{"compound": "trigonal MoSeS", "space_group": "P-3m1, trigonal", "method": "rev-vdW-DF2", "m_e* [m_e]": 0.64}
{"compound": "trigonal SnSSe", "space_group": "P3m1, trigonal", "system": "-1.6% equibiaxial strain in (0001)", "method": "PBE+D3(BJ)", "remark": "doubtful: the gap is so narrow that the bands may be inverted", "hole effective mass m_h* harmonically averaged over directions [m_e]": 0.567}
{"compound": "AuCuPb4Sn4", "space_group": "C2", "method": "PET-OMat-S (machine-learned potential)", "lowest zone-center optical phonon frequency (negative if imaginary) [1/cm]": 30.25}
{"compound": "orthorhombic InGa3N3Sb", "space_group": "Pmm2, orthorhombic", "system": "ε_[100] = +0.8%, uniaxial", "method": "PBE+D3(BJ)", "theoretical VBM–CBM gap [eV]": 0.00}
{"compound": "monoclinic ScCN", "space_group": "C2/m, monoclinic", "method": "LDA", "remark": "doubtful: it includes the strain energy of another functional's geometry", "formation energy [eV atom⁻¹]": -0.69}
{"compound": "CrTe2", "system": "freestanding sheet, uniaxial ε = +1.6% along the shortest lattice translation", "method": "PBE", "net spin moment [μ_B/atom]": 0.80}
{"compound": "tetragonal TlNaNiF4", "space_group": "I4mm, tetragonal", "method": "PBE+U", "net spin moment [μ_B/atom]": 0.29}
{"compound": "rhombohedral HfTiBN", "space_group": "R3m, rhombohedral", "method": "PBEsol", "density of states within about 0.2 eV of the Fermi energy [states/eV per atom]": 0.222, "mean carrier speed at the Fermi energy [10⁵ m/s]": 4.167}
{"compound": "rhombohedral Cr2AlNbSe6", "space_group": "R3, rhombohedral", "method": "HSEsol", "max. atomic spin moment m_s [μB]": 2.967}
{"compound": "CaYGaO4", "space_group": "I4mm", "system": "on the lattice of CaYAlO4", "method": "PBE", "mean distance to the closest neighbouring atom [Å]": 2.002, "average nearest-neighbor distance at the 6-coordinate Ga site [Å]": 1.925}
{"compound": "monoclinic Pd3In2Bi2", "space_group": "C2/m, monoclinic", "method": "TPSS", "density of states within about 0.2 eV of the Fermi energy [states/eV per atom]": 0.427}
{"compound": "WSnS4", "space_group": "P-6m2", "system": "-1.2% biaxial strain in the (0001) plane", "method": "PBE+D3(BJ)", "total energy per atom referenced to zero strain [meV atom⁻¹]": 4.618, "avg. in-plane stress (+ = tension) [GPa]": -3.119}
{"compound": "tetragonal Cu2InGaSe4", "space_group": "I-4, tetragonal", "system": "-2% equibiaxial strain in (001)", "method": "PBE", "volume [A^3/atom]": 23.7}
{"compound": "ScGaO3", "space_group": "R32", "method": "PBE", "bulk modulus B [GPa]": 183}
{"compound": "monoclinic Ge5Si9", "space_group": "Cm, monoclinic", "method": "PET-MAD-S 1.6 (machine-learned potential)", "formation energy [eV atom⁻¹]": 0.00}
{"compound": "monoclinic Ni3CoB4", "space_group": "Pm, monoclinic", "method": "r2SCAN", "density of states within about 0.2 eV of the Fermi energy [states/eV per atom]": 0.494}